Calculations on tetragonal SrAgSF (space group No. 129) (-2.4% strain applied along the [001] axis) with PET-OMAD-S (machine-learned potential) yield an atomic volume of 18.0 Å3/atom.
Calculations on orthorhombic Ti4VCN4 (space group No. 71) with DFT (r2SCAN) yield an atomic volume of 9.4 Å3/atom.